Calculations on tetragonal SrSnO3 with DFT (PBEsol) yield a total energy with respect to the Pm-3m structure of -35.14 meV/atom.
Calculations on RuIr [P-6m2] (-2% isotropic strain within the (0001) plane) with DFT (PBE) yield an average volume per atom of 13.7 Å3/atom.
With DFT (PBE), we obtain for Al2Mo [P-3m1] a density of states within about 0.2 eV of the Fermi energy of 0.565 states/eV per atom and a Fermi velocity averaged over the Fermi surface of 4.289 10⁵ m/s.
With DFT-LDA, we obtain for CuPt-ordered InGaSb2 [R3m] (-1% biaxial strain in the (0001) plane) (remark: without LO-TO splitting) a highest optical phonon frequency at Γ of 215 1/cm.
Calculations on InGaAl2N4 [P3m1] (-0.5% [1-100] uniaxial strain) with HSE06@PBE yield a calculated lowest direct band-gap energy E_dir of 2.388 eV.
Calculations on In2BAsSb2 [P3m1] with DFT-LDA yield a calculated energy band gap of 0.00 eV.
Calculations on CoPdNi2 [R3m] with WC yield a density of states within about 0.2 eV of the Fermi energy of 1.260 states/eV per atom, a Fermi velocity averaged over the Fermi surface of 2.869 10⁵ m/s, a spin polarization around the Fermi energy of -70.58 % and a largest local magnetic moment (spin contribution) of 1.815 Bohr magnetons.
Calculations on In2GaNAs2 [Imm2] with DFT-LDA yield an average volume per atom of 21.0 Å3/atom.